First-principles data

PET-OMat-S (machine-learned potential) gives hexagonal SnPt a second-order elastic constant C44 of 51.30 GPa, a νH of 0.355, a longitudinal acoustic velocity (polycrystalline average) of 3.716 km/s, a transverse elastic wave velocity in the polycrystal of 1.763 km/s and a Debye temperature ΘD from the average sound velocity of 214.8 K.
PET-MAD-S 1.6 (machine-learned potential) predicts that Hf2Ga2C (R-3m) has a second-order elastic constant C44 of 30.36 GPa, a νH of 0.275, a longitudinal acoustic velocity (polycrystalline average) of 4.417 km/s, a transverse elastic wave velocity in the polycrystal of 2.462 km/s and a Debye temperature ΘD from the average sound velocity of 316.1 K.
PET-OMAD-S (machine-learned potential) gives Sc6PtSe2 (P-62m) a second-order elastic constant C44 of 61.14 GPa, a νH of 0.288, a longitudinal acoustic velocity (polycrystalline average) of 4.723 km/s, a transverse elastic wave velocity in the polycrystal of 2.575 km/s and a Debye temperature ΘD from the average sound velocity of 317.1 K.
PET-MAD-S 1.6 (machine-learned potential) gives CaRh3Sn2 (P6/mmm) a second-order elastic constant C44 of 71.03 GPa, a νH of 0.266, a longitudinal acoustic velocity (polycrystalline average) of 4.917 km/s, a transverse elastic wave velocity in the polycrystal of 2.777 km/s and a Debye temperature ΘD from the average sound velocity of 339.5 K.
PET-MAD-S 1.6 (machine-learned potential) gives PbMgSSe (R-3m) a second-order elastic constant C44 of 41.77 GPa, a νH of 0.262, a longitudinal acoustic velocity (polycrystalline average) of 4.173 km/s, a transverse elastic wave velocity in the polycrystal of 2.370 km/s and a Debye temperature ΘD from the average sound velocity of 274.1 K.
PET-OMat-S (machine-learned potential) gives the mercury titanium carbide HgTi₂C (R3̄m, no. 166) a second-order elastic constant C44 of 61.13 GPa, a νH of 0.236, a longitudinal acoustic velocity (polycrystalline average) of 5.186 km/s, a transverse elastic wave velocity in the polycrystal of 3.048 km/s and a Debye temperature ΘD from the average sound velocity of 407.7 K.
MACE-MPA-0 (machine-learned potential) gives Zn₃Cd₂S₃Te₂ (R3m, no. 160) a second-order elastic constant C44 of 16.17 GPa, a νH of 0.323, a longitudinal acoustic velocity (polycrystalline average) of 3.844 km/s, a transverse elastic wave velocity in the polycrystal of 1.966 km/s and a Debye temperature ΘD from the average sound velocity of 220.0 K.
PET-OMat-S (machine-learned potential) predicts that the barium yttrium silicide BaYSi₄ (P6/mmm, no. 191) has a second-order elastic constant C44 of 43.50 GPa and a νH of 0.347.
EAM (force field) predicts that CoAu₂Al₂ intermetallic (I4/mmm, no. 139) has a second-order elastic constant C44 of 32.06 GPa, a νH of 0.382, a longitudinal acoustic velocity (polycrystalline average) of 3.753 km/s, a transverse elastic wave velocity in the polycrystal of 1.642 km/s and a Debye temperature ΘD from the average sound velocity of 220.0 K.
PET-OMat-S (machine-learned potential) predicts that TiIrGa5 (P4/mmm) has a second-order elastic constant C44 of 41.36 GPa, a νH of 0.338, a longitudinal acoustic velocity (polycrystalline average) of 4.291 km/s, a transverse elastic wave velocity in the polycrystal of 2.125 km/s and a Debye temperature ΘD from the average sound velocity of 277.7 K.
DFT-r2SCAN predicts that CsGeSb (P6₃mc, no. 186) (on the lattice of CsSnSb) has a second-order elastic constant C44 of 11.12 GPa, a νH of 0.179, a longitudinal acoustic velocity (polycrystalline average) of 2.606 km/s, a transverse elastic wave velocity in the polycrystal of 1.630 km/s and a Debye temperature ΘD from the average sound velocity of 153.8 K.
EAM (force field) predicts that Ta7Au6 (R-3m) has a second-order elastic constant C44 of 19.84 GPa, a νH of 0.411, a longitudinal acoustic velocity (polycrystalline average) of 3.679 km/s, a transverse elastic wave velocity in the polycrystal of 1.427 km/s and a Debye temperature ΘD from the average sound velocity of 181.7 K.
MACE-MPA-0 (machine-learned potential) gives Rh2Co3 (I4/mmm) a second-order elastic constant C44 of 152.5 GPa, a νH of 0.299, a longitudinal acoustic velocity (polycrystalline average) of 6.007 km/s, a transverse elastic wave velocity in the polycrystal of 3.214 km/s and a Debye temperature ΘD from the average sound velocity of 461.4 K.
MACE-MPA-0 (machine-learned potential) gives the cadmium bismuth oxide CdBi₂O₆ (P3̄1m, no. 162) a second-order elastic constant C44 of 28.35 GPa, a νH of 0.329, a longitudinal acoustic velocity (polycrystalline average) of 4.170 km/s, a transverse elastic wave velocity in the polycrystal of 2.106 km/s and a Debye temperature ΘD from the average sound velocity of 286.1 K.
MACE-MPA-0 (machine-learned potential) gives Nb8Fe (I4/mmm) a second-order elastic constant C44 of 18.48 GPa, a νH of 0.415, a longitudinal acoustic velocity (polycrystalline average) of 5.215 km/s, a transverse elastic wave velocity in the polycrystal of 1.986 km/s and a Debye temperature ΘD from the average sound velocity of 258.9 K.
DFT-HSE06 gives rock-salt lanthanum monosulphide (Fm3̄m, no. 225) a second-order elastic constant C44 of 23.66 GPa, a νH of 0.291, a longitudinal acoustic velocity (polycrystalline average) of 5.053 km/s, a transverse elastic wave velocity in the polycrystal of 2.744 km/s and a Debye temperature ΘD from the average sound velocity of 311.3 K. When it is measured, the Debye temperature is 276 K (NaCl type, calorimetric, from specific heat at helium temperatures).
MACE-MPA-0 (machine-learned potential) gives DyAgCu₃Au intermetallic (R3m, no. 160) a second-order elastic constant C44 of 35.97 GPa, a νH of 0.337, a longitudinal acoustic velocity (polycrystalline average) of 3.701 km/s, a transverse elastic wave velocity in the polycrystal of 1.834 km/s and a Debye temperature ΘD from the average sound velocity of 240.8 K.
PET-OMat-S (machine-learned potential) gives SrMgAg₂In₂ intermetallic (P3̄m1, no. 164) a second-order elastic constant C44 of 13.06 GPa, a νH of 0.324, a longitudinal acoustic velocity (polycrystalline average) of 3.231 km/s, a transverse elastic wave velocity in the polycrystal of 1.649 km/s and a Debye temperature ΘD from the average sound velocity of 186.9 K.
EAM (force field) predicts that Ti₅Mo₄Al intermetallic (P4/mmm, no. 123) has a second-order elastic constant C44 of 85.52 GPa, a νH of 0.304, a longitudinal acoustic velocity (polycrystalline average) of 6.006 km/s, a transverse elastic wave velocity in the polycrystal of 3.185 km/s and a Debye temperature ΘD from the average sound velocity of 414.8 K.
PET-OMat-S (machine-learned potential) gives the vanadium ruthenium nickel silicide VRuNiSi₃ (R3m, no. 160) a second-order elastic constant C44 of 66.77 GPa, a νH of 0.372, a longitudinal acoustic velocity (polycrystalline average) of 6.433 km/s, a transverse elastic wave velocity in the polycrystal of 2.900 km/s and a Debye temperature ΘD from the average sound velocity of 400.2 K.
MACE-MPA-0 (machine-learned potential) predicts that the lutetium scandium silicide LuScSi (I4/mmm, no. 139) has a second-order elastic constant C44 of 44.30 GPa, a νH of 0.232, a longitudinal acoustic velocity (polycrystalline average) of 4.713 km/s, a transverse elastic wave velocity in the polycrystal of 2.785 km/s and a Debye temperature ΘD from the average sound velocity of 328.3 K.
Stillinger-Weber (force field) gives Cd4SSeTe2 (I-42m) a second-order elastic constant C44 of 30.55 GPa, a νH of 0.276, a longitudinal acoustic velocity (polycrystalline average) of 3.813 km/s, a transverse elastic wave velocity in the polycrystal of 2.122 km/s and a Debye temperature ΘD from the average sound velocity of 226.6 K.
DFT-PBEsol predicts that the potassium silver manganese chloride KAgMnCl₆ (P312, no. 149) has a second-order elastic constant C44 of 6.22 GPa, a maximum local spin moment of 2.749 μB, a νH of 0.364, a longitudinal acoustic velocity (polycrystalline average) of 2.798 km/s, a transverse elastic wave velocity in the polycrystal of 1.294 km/s and a Debye temperature ΘD from the average sound velocity of 144.3 K.
EAM (force field) predicts that MgPt5Al2 (I4/mmm) (remark: doubtful: it relaxed to a cell whose proportions differ from the given one's by over 8%) has a second-order elastic constant C44 of 67.69 GPa, a νH of 0.383, a longitudinal acoustic velocity (polycrystalline average) of 4.458 km/s, a transverse elastic wave velocity in the polycrystal of 1.944 km/s and a Debye temperature ΘD from the average sound velocity of 263.1 K.